{"compound": "fluorinated monoclinic HfO2(-111) surface (18.3 F/nm²)", "system": "Hf atom (bonded to 3 N and 5 C, and to F of the surface) of intact adsorbed HfCp(NMe2)3, adsorbed at an areal density of 0.76/nm²", "method": "HSE06 ΔSCF on r2SCAN+rVV10 geometries", "remark": "its lab check passed, but had no case like this; the surface is metastable, as it has a lower form; a bond of the surface opens; less sure for a transition metal in a compound", "core-level Hf 4f7/2 binding-energy shift (relative to the substrate's own line) [eV]": -1.34}